First-principles data

With DFT-PBEsol, we obtain for WNb2CN2 (Amm2, No. 38) (shear strain of +3% between the [010] and [001] directions) (remark: without LO-TO splitting) an ω_max(Γ) of 638 cm-1. Calculations on the Y-Ag-Sn compound Y2AgSn (Amm2, No. 38) with DFT-PBEsol yield an electronic density of states near the Fermi level (within about 0.2 eV) of 0.803 states/eV per atom, an average Fermi velocity of 2.769 10⁵ m/s, a polycrystalline shear modulus in the Voigt-Reuss-Hill approximation of 34.04 GPa, a Young's modulus (Voigt–Reuss–Hill average) of 87.86 GPa, an orientationally averaged unscreened plasma frequency of 2.673 eV and a ⟨ρλ⟩ (orientational average) of 24.65 10⁻¹⁶ Ω m². With DFT-PBEsol, we obtain for Rh2GaB2 (I4/mmm) a ρ × λ parallel to the c axis of 35.99 10⁻¹⁶ Ω m². With DFT-HSE06, we obtain for LuHOSe (P21/m, No. 11) a calculated smallest valence-to-conduction band gap at the same k-point of 3.772 eV. Calculations on Al2Ga3N4P (R3m, No. 160) (biaxially strained by +1% in the (10-10) plane) with PET-OMAD-S (machine-learned potential) yield a lowest optical phonon frequency at Γ (imaginary shown as negative) of 70.73 cm-1. Calculations on Pt2Co5NiGe4 (Fmm2) with DFT (LDA) yield a magnetic moment of 0.30 μB/atom. Calculations on HgGaAlSe4 (I-4) with rMS-RPBEl yield a volume of 27.2 A^3/atom. Calculations on yttrium hafnium germanide (YHfGe) (P4/nmm, No. 129) with DFT-PBEsol yield a c33 of 184.2 GPa, a c44 of 49.70 GPa, a Hill-averaged Poisson ratio of 0.280, a polycrystalline longitudinal sound velocity of 4.278 km/s, an isotropic aggregate V_S of 2.365 km/s and a θ_D from the mean sound velocity of 279.5 K. With DFT-PBEsol, we obtain for ordered Na0.5Li0.5HgI3 (Cm, No. 8) a heat of formation of -0.84 eV atom⁻¹. With DFT-PBEsol, we obtain for the Ag-Zn-Sn compound AgZnSn (F-43m, No. 216) a heat of formation of 0.05 eV atom⁻¹. Calculations on ordered AlAs0.8Sb0.2 (Imm2, No. 44) with DFT-r2SCAN (remark: without LO-TO splitting) yield an ω_max(Γ) of 368 cm-1. With DFT-PBEsol, we obtain for the Ta-Nb-Pt compound Ta2Nb2Pt (Cm, No. 8) a polycrystalline longitudinal sound velocity of 4.738 km/s, an isotropic aggregate V_S of 2.341 km/s and a θ_D from the mean sound velocity of 304.2 K.